[PBEsol ΔSCF on r2SCAN+rVV10 geometries] gaseous triethylgallium (GaEt3), Ga atom (bonded to 3 C), isolated molecule (remark: its lab check passed, but lacked some of these elements; its calibration, in a metal, may not carry over): vacuum-referenced Ga 2p3/2 core-level binding energy calibrated against one experimental peak = 1122.66 eV
[r2SCAN ΔSCF on r2SCAN+rVV10 geometries] amorphous InGaZnO4 with 6.9 OH per nm², surface Ga atom (bonded to 3 O, and to C of the adsorbate; 2.0 Å below the adsorbate-free surface's top heavy atom) beside reacted AlEt3 (split into C4H10Al (on O) and C2H5 (on Ga)), coverage 0.86 per nm² (remark: its lab check passed, but had no case like this; one small patch, and a learned potential made the glass; the surface is metastable, as it has a lower form; its calibration, in a metal, may not carry over; other products may be lower): Ga 2p3/2 core-level binding energy (CLBE, from the surface's pre-adsorption vacuum level, aligned to one measured peak) = 1121.61 eV
[HSE06 ΔSCF on r2SCAN+rVV10 geometries] gaseous tris(dimethylamido)gallium (Ga(NMe2)3), Ga atom (bonded to 3 N), isolated molecule (remark: its lab check passed, but lacked some of these elements; its calibration, in a metal, may not carry over): vacuum-referenced Ga 2p3/2 core-level binding energy calibrated against one experimental peak = 1122.70 eV
[PBEsol ΔSCF on r2SCAN+rVV10 geometries] bare Mo(110) slab, Ga atom (in C2H6Ga; bonded to 2 C, and to 4 Mo of the surface) of the adsorbed product of the step GaMe3 → GaMe2* + Me*, adsorbed at a surface density of 0.89 × 10¹⁴ per cm² (remark: its lab check passed, but had no case like this; its calibration, in a metal, may not carry over; the product may have lower forms): Ga 2p3/2 core-level binding energy relative to EF (calibrated against one experimental peak) = 1116.04 eV
[PBEsol ΔSCF on r2SCAN+rVV10 geometries] GaN(0001), with three F for every four top Ga atoms (remark: its lab check passed, but had no case like this; the slab has an unscreened polarization field; its calibration, in a metal, may not carry over): gallium 2p3/2 ionisation energy (interior line, approx. 6 Å below the surface, relative to vacuum, calibrated against a single measured line) = 1123.95 eV
[r2SCAN ΔSCF on r2SCAN+rVV10 geometries] α-Al2O3 (0001) (hydroxylated, bridging OH: 15.3 nm⁻²), Ga atom (bonded to 3 C, and to O of the surface) of intact adsorbed GaMe3, adsorbed at a surface density of 0.73 × 10¹⁴ per cm² (remark: its lab check passed, but had no case like this; its calibration, in a metal, may not carry over): Ga 2p3/2 core-level binding energy (CLBE, from the surface's pre-adsorption vacuum level, aligned to one measured peak) = 1120.93 eV
[RPBE ΔSCF on r2SCAN+rVV10 geometries] gaseous gallium trifluoride (GaF3), Ga atom (bonded to 3 F), in the isolated-molecule limit (remark: its lab check passed, but lacked some of these elements; its calibration, in a metal, may not carry over): vacuum-referenced Ga 2p3/2 core-level binding energy calibrated against one experimental peak = 1126.77 eV
[RPBE ΔSCF on r2SCAN+rVV10 geometries] bare Al(111) slab, Ga atom (in C2H6Ga; bonded to 2 C, and to 2 Al of the surface) of reacted GaMe3 (split into C2H6Ga (on Al) and CH3 (on Al)), adsorbed at a surface density of 0.91 × 10¹⁴ per cm² (remark: its lab check passed, but had no case like this; its calibration, in a metal, may not carry over; other products may be lower): Ga 2p3/2 core-level binding energy relative to EF (calibrated against one experimental peak) = 1116.19 eV
[PBEsol ΔSCF on r2SCAN+rVV10 geometries] (-111)-oriented monoclinic HfO2 after surface hydroxylation (2.3 × 10¹⁴ terminal and 2.3 × 10¹⁴ bridging OH groups/cm²), Ga atom (bonded to 3 C, and to O of the surface) of intact adsorbed GaMe3, adsorbed at a surface density of 0.76 × 10¹⁴ per cm² (remark: its lab check passed, but had no case like this; its calibration, in a metal, may not carry over): Ga 2p3/2 core-level binding energy (CLBE, from the surface's pre-adsorption vacuum level, aligned to one measured peak) = 1121.14 eV
[PBEsol ΔSCF on r2SCAN+rVV10 geometries] α-cristobalite SiO2(101) with 2.4 OSiMe3 and 2.4 OH per nm², Ga atom (bonded to 3 C, and to O of the surface) of intact adsorbed GaMe3, coverage 0.61 per nm² (remark: its lab check passed, but had no case like this; one of several forms of this termination; its calibration, in a metal, may not carry over): Ga 2p3/2 core-level binding energy (CLBE, from the surface's pre-adsorption vacuum level, aligned to one measured peak) = 1121.15 eV
[HSE06 ΔSCF on r2SCAN+rVV10 geometries] pristine (010) facet of β-phase Ga2O3, surface Ga atom (bonded to 3 O, and to O of the adsorbate; 0.1 Å below the adsorbate-free surface's top heavy atom) beside reacted hexafluoroacetylacetone (enol) (split into C5HF6O2 (on Ga and O) and H (on O)), adsorbed at a surface density of 0.73 × 10¹⁴ per cm² (remark: its lab check passed, but had no case like this; the surface is metastable, as it has a lower form; its calibration, in a metal, may not carry over; other products may be lower): Ga 2p3/2 core-level binding energy (CLBE, from the surface's pre-adsorption vacuum level, aligned to one measured peak) = 1123.53 eV
[r2SCAN ΔSCF on r2SCAN+rVV10 geometries] Ir(111) with one fcc-bound O atom per four top-layer Ir atoms (2×2 periodicity), Ga atom (in C2H5Ga; bonded to C, and to O and 2 Ir of the surface) of reacted GaEt3 (split into C2H5Ga (on Ir and O), C2H5 (on O) and C2H5 (on Ir)), adsorbed at a surface density of 0.98 × 10¹⁴ per cm² (remark: its lab check passed, but had no case like this; its calibration, in a metal, may not carry over; other products may be lower): Ga 2p3/2 core-level binding energy relative to EF (calibrated against one experimental peak) = 1116.08 eV
[PBEsol ΔSCF on r2SCAN+rVV10 geometries] bare GaSb(110), surface Ga atom (bonded to 3 Sb; 0.8 Å below the surface's top heavy atom; one of 6 alike) (remark: its calibration, in a metal, may not carry over; less sure, as electrons probably drifted into a level that the hole pulls down): vacuum-referenced Ga 2p3/2 core-level binding energy calibrated against one experimental peak = 1121.60 eV
[RPBE ΔSCF on r2SCAN+rVV10 geometries] clean Si-Co-Si trilayer-terminated CoSi2(111), Ga atom (in C4H10Ga; bonded to 2 C, and to Co and Si of the surface) of reacted GaEt3 (split into C4H10Ga (on Co and Si) and C2H5 (on Si)), adsorbed at a surface density of 0.91 × 10¹⁴ per cm² (remark: its lab check passed, but had no case like this; its calibration, in a metal, may not carry over; other products may be lower): Ga 2p3/2 core-level binding energy relative to EF (calibrated against one experimental peak) = 1115.86 eV
[PBEsol ΔSCF on r2SCAN+rVV10 geometries] H/Si(100)-(2×1) (1 ML, one H per dimer atom), Ga atom (bonded to H and 3 Cl) of intact adsorbed GaCl3, adsorbed at a surface density of 0.85 × 10¹⁴ per cm² (remark: its lab check passed, but had no case like this; its calibration, in a metal, may not carry over; at best metastable, as a reacted form is lower): Ga 2p3/2 core-level binding energy (CLBE, from the surface's pre-adsorption vacuum level, aligned to one measured peak) = 1123.00 eV
[RPBE ΔSCF on r2SCAN+rVV10 geometries] gaseous tris(diethylamido)gallium (Ga(NEt2)3), Ga atom (bonded to 3 N), in the isolated-molecule limit (remark: its lab check passed, but lacked some of these elements; its calibration, in a metal, may not carry over): vacuum-referenced Ga 2p3/2 core-level binding energy calibrated against one experimental peak = 1122.26 eV